Computed values

crystal & space group & system & method & remark & result \\
\hline
Mo5 N8 V3 & P-3m1, no. 164 & - & AM05 & - & electronic DOS in a window of about ±0.4 eV centered on the Fermi energy 0.485 states/eV per atom \\
Al11 Cu5 & P4mm, no. 99 & Pt incorporated on the Cu sublattice (site 2 of 5), 20% Pt-doped & DFT-PBEsol & - & electronic DOS in a window of about ±0.4 eV centered on the Fermi energy 0.353 states/eV per atom \\
C4 Hf3 V1 & Pm-3m, no. 221 & Y incorporated on the Hf sublattice, 1-in-12 replacement & HISS & - & electronic DOS in a window of about ±0.4 eV centered on the Fermi energy 0.201 states/eV per atom \\
S3 Sr1 Y2 & P-3m1, no. 164 & Se incorporated on the S sublattice (next to 6 Y), 1-in-12 replacement & DFT-PBEsol & - & electronic DOS in a window of about ±0.4 eV centered on the Fermi energy 0.323 states/eV per atom \\
Nb3Pd2 & I4/mmm & - & DFT-PBEsol & - & electronic DOS in a window of about ±0.4 eV centered on the Fermi energy 0.736 states/eV per atom \\
GdOs2Si2 & I4/mmm & Au substituting for Os, 1 in 10 & HSEsol & - & electronic DOS in a window of about ±0.4 eV centered on the Fermi energy 0.328 states/eV per atom; spin polarisation of the electronic states near the Fermi level -4.74 %; net spin magnetic moment per cell 35.83 μ_B; largest single-site spin moment (m$_{max}$) 7.115 μ_B \\
Bi1 O6 Sr3 & R-3, no. 148 & - & rev-vdW-DF2 & - & electronic DOS in a window of about ±0.4 eV centered on the Fermi energy 0.989 states/eV per atom \\
NbCrN & P4/nmm & In substituting for Cr, 1 in 8 & r2SCAN+rVV10 & - & electronic DOS in a window of about ±0.4 eV centered on the Fermi energy 0.426 states/eV per atom \\
B1 indium nitride & - & Cl incorporated on the N sublattice, 1-in-16 replacement & DFT-PBEsol & - & electronic DOS in a window of about ±0.4 eV centered on the Fermi energy 0.084 states/eV per atom \\
Ge1 Pt2 & P31m, no. 157 & - & DFT-HSE06 & doubtful & electronic DOS in a window of about ±0.4 eV centered on the Fermi energy 0.155 states/eV per atom \\
NiAuSn4 & P21/c & - & DFT (LDA) & - & electronic DOS in a window of about ±0.4 eV centered on the Fermi energy 0.431 states/eV per atom \\
ruthenium(III) bromide (RuBr$_{3}$) & P6$_{3}$/mcm, no. 193 & neutral Cu interstitial, supercell size: 24 atoms & BEEF-vdW & - & electronic DOS in a window of about ±0.4 eV centered on the Fermi energy 0.670 states/eV per atom \\
Al3 Ni1 Pt1 & P3m1, no. 156 & Co incorporated on the Pt sublattice (site 2 of 3), 1-in-12 replacement & DFT-PBEsol & - & electronic DOS in a window of about ±0.4 eV centered on the Fermi energy 0.250 states/eV per atom \\
Cu8 O7 & I-4m2, no. 119 & neutral Cu vacancy defect (3-fold site), supercell size: 30 atoms & DFT (LDA) & - & electronic DOS in a window of about ±0.4 eV centered on the Fermi energy 0.606 states/eV per atom; net spin magnetic moment per cell 0.014 μ_B; largest single-site spin moment (m$_{max}$) 0.002 μ_B \\
B1 Nb1 Ni1 & P-62m, no. 189 & Co incorporated on the Ni sublattice, 1-in-9 replacement & DFT-r2SCAN & - & electronic DOS in a window of about ±0.4 eV centered on the Fermi energy 0.498 states/eV per atom; spin polarisation of the electronic states near the Fermi level -3.16 %; net spin magnetic moment per cell 1.635 μ_B; largest single-site spin moment (m$_{max}$) 1.348 μ_B \\
YRhPtSi2 & Cmme & Zr substituting for Y, 1 in 6 & r2SCAN+SOC & - & electronic DOS in a window of about ±0.4 eV centered on the Fermi energy 0.348 states/eV per atom \\
V3 W1 & Fm-3m, no. 225 & neutral antisite vanadium on the W sublattice, supercell size: 32 atoms & WC & doubtful: the average over energy may be far from the value at the Fermi level itself, and can even change the other way & electronic DOS in a window of about ±0.4 eV centered on the Fermi energy 1.402 states/eV per atom \\
Al6 Co5 & Immm, no. 71 & - & OFR2 & - & electronic DOS in a window of about ±0.4 eV centered on the Fermi energy 0.435 states/eV per atom \\
Ni1 Pr1 Zn1 & P-62m, no. 189 & - & MVS & doubtful: the cells may be in different spin or electronic states, so their differences needn't come from the stated change & electronic DOS in a window of about ±0.4 eV centered on the Fermi energy 1.253 states/eV per atom; spin polarisation of the electronic states near the Fermi level 52.33 %; largest single-site spin moment (m$_{max}$) 2.101 μ_B \\
BaZn2Al & R-3m & neutral Zn-on-Al antisite, 32-atom cell & N12 & - & electronic DOS in a window of about ±0.4 eV centered on the Fermi energy 0.616 states/eV per atom \\
FeSn2 & Fmmm & Be substituting for Sn (site 1 of 2), 1 in 24 & DFT-r2SCAN & - & electronic DOS in a window of about ±0.4 eV centered on the Fermi energy 0.411 states/eV per atom; spin polarisation of the electronic states near the Fermi level -0.11 %; net spin magnetic moment per cell 0.279 μ_B; largest single-site spin moment (m$_{max}$) 2.533 μ_B \\
Mg3Zn8Al & R3m & Sn substituting for Al, 1 in 4 & DFT-HSE06 & doubtful & electronic DOS in a window of about ±0.4 eV centered on the Fermi energy 0.227 states/eV per atom \\
Se1 Si2 Te1 Zr2 & P4mm, no. 99 & - & r2SCAN+rVV10 & doubtful & electronic DOS in a window of about ±0.4 eV centered on the Fermi energy 0.164 states/eV per atom \\
As1 Ni2 P1 Rh2 & P4mm, no. 99 & Bi incorporated on the As sublattice, 1-in-4 replacement & DFT-PBEsol & - & electronic DOS in a window of about ±0.4 eV centered on the Fermi energy 0.259 states/eV per atom \\
Zr5Te6 & P-3m1 & P substituting for Te (site 3 of 3), 1 in 18 & DFT-PBEsol & - & electronic DOS in a window of about ±0.4 eV centered on the Fermi energy 0.584 states/eV per atom \\
L12-ordered Fe$_{3}$Pt & - & Cu incorporated on the Fe sublattice, 1-in-24 replacement & DFT-HSE06 & doubtful: the cell isn't fully relaxed & electronic DOS in a window of about ±0.4 eV centered on the Fermi energy 0.396 states/eV per atom; spin polarisation of the electronic states near the Fermi level -52.49 %; net spin magnetic moment per cell 75.54 μ_B; largest single-site spin moment (m$_{max}$) 3.463 μ_B \\
CaMg3 & P63/mmc & Sr substituting for Ca, 1 in 12 & r2SCAN+SOC & - & electronic DOS in a window of about ±0.4 eV centered on the Fermi energy 0.554 states/eV per atom \\
Co4Cu & I4/mmm & neutral Co vacancy (next to 12 Co), 25-atom cell & DFT-HSE06 & doubtful: the cells may be in different spin or electronic states, so their differences needn't come from the stated change & electronic DOS in a window of about ±0.4 eV centered on the Fermi energy 0.271 states/eV per atom; spin polarisation of the electronic states near the Fermi level -25.78 %; net spin magnetic moment per cell 36.69 μ_B; largest single-site spin moment (m$_{max}$) 2.136 μ_B \\
4H(b)-tantalum diselenide & - & Ru incorporated on the Ta sublattice (site 2 of 2), 1-in-12 replacement & vdW-DF3-opt1 & - & electronic DOS in a window of about ±0.4 eV centered on the Fermi energy 0.401 states/eV per atom \\
La6 P5 S1 & C2/m, no. 12 & Hf incorporated on the La sublattice (site 2 of 2), 1-in-18 replacement & DFT-r2SCAN & doubtful & electronic DOS in a window of about ±0.4 eV centered on the Fermi energy 0.241 states/eV per atom \\
ScZrP2 & P4/mmm & B substituting for P (next to 2 Sc and 4 Zr), 1 in 16 & v2-sregTM & - & electronic DOS in a window of about ±0.4 eV centered on the Fermi energy 0.299 states/eV per atom \\
Ga1 Mg2 & P-62m, no. 189 & - & WC & - & electronic DOS in a window of about ±0.4 eV centered on the Fermi energy 0.399 states/eV per atom \\